- SbPbBiO6 [P312]: mBJ me* 0.56 m₀
- SbNbC2, atomically thin sheet, uniaxial strain εyy = +2.4%, y in-plane and ⊥ shortest lattice vector: PBEsol me* 0.28 m₀
- WTe2, atomically thin sheet, uniaxially strained by +3% along a shortest lattice vector: PBE me* 0.29 m₀
- SnSrO2 [P4mm]: PBEsol me* 0.38 m₀
- Ta3VO10 [Amm2], +4.5% shear strain between [001] and [100]: PBEsol (remark: doubtful) me* 1.48 m₀
- ZnCdTe2 [P-4m2], +1.6% uniaxial strain parallel to [001]: PBEsol+D3(BJ) me* 0.08 m₀
- SrAl2TiO6 [R32], at 2.5 GPa: PBE+U me* 1.23 m₀
- Cd2ZnCl6 [P-3m1], +4.5% uniaxial strain along [11-20]: r2SCAN+D3(BJ) me* 0.38 m₀
- BaSnHf2O6 [P4/mmm]: PBEsol me* 0.63 m₀
- BeAgN [P21/c]: PBE+D4 me* 0.42 m₀
- BiLiBr4, atomically thin sheet: PBEsol me* 0.37 m₀
- Sc5GaN6 [P-6m2], +1.5% uniaxial strain parallel to [0001]: r²SCAN me* 0.57 m₀